compound  space group  system  functional  remark  substitution energy [eV]
wolframite-type ZnMoO4  -  Sn substitutional on Mo, substitution level 1/4  DFT (r2SCAN)  -  5.93
monoclinic La3Pd5Si  C2/m, #12  Pt substitutional on Pd (12-fold site), substitution level 1/20  r2SCAN+SOC  -  -0.48
tetragonal In2AlAs2Sb  I-4m2, #119  Si substitutional on As, substitution level 1/10  r2SCAN+SOC  doubtful  1.68
BaB2SnO6  R-3  Nb substituting for Sn, 1 in 4  revTPSS  doubtful: it includes the strain energy of another functional's geometry  -1.89
monoclinic GaAlPSb  Pm, #6  Zn substitutional on Al (site 1 of 3), substitution level 1/12  r2SCAN+D3(BJ)-ATM+SOC  doubtful: it includes the strain energy of another functional's geometry  0.60
Ba2Au4AgSi3  C222  As substituting for Si (5-fold site), 1 in 9  r2SCAN+SOC  doubtful: it includes the strain energy of another functional's geometry  -0.69
Cs2Li3At5  C2/m  Pb substituting for Li (6-fold site), 1 in 9  hybrid DFT (HSE06)  -  2.47
δ′-Ti2N  I41/amd  Si substituting for Ti, 1 in 20  SCAN+rVV10  doubtful: it includes the strain energy of another functional's geometry  3.13